Calculated properties

ordered PbS0.2Se0.8 (C2/m, no. 12) / PBEsol / arithmetic mean of the Voigt and Reuss shear moduli 30.62 GPa / VRH Young's modulus 77.45 GPa / Poisson's ratio (Voigt–Reuss–Hill average) 0.265 / longitudinal wave speed cL in a polycrystal 3.405 km s⁻¹ / speed of sound (shear waves, polycrystal) 1.926 km s⁻¹